Calculated properties

compound	case	theory	remark	segregation energy of the defect from the CuAl2 lattice interior (negative = trapped at the boundary) [eV]
diffusion of the pair of substitutional Si and a vacancy on Cu sites along the (101)[010] symmetric tilt grain boundary in θ-CuAl2	-	RPBE	not checked against measurements; a lower structure of the clean boundary exists	-0.02
diffusion of the interstitial F along the coincidence interface of Al-terminated θ-CuAl2(001) with O-terminated α-quartz SiO2(0001)	surface cell ratio 3:5, misorientation 15°, ε1 = 3.5% and ε2 = -0.4% in SiO2	PBEsol	the same calculation in r2SCAN missed its lab check; an idealized interface	-1.78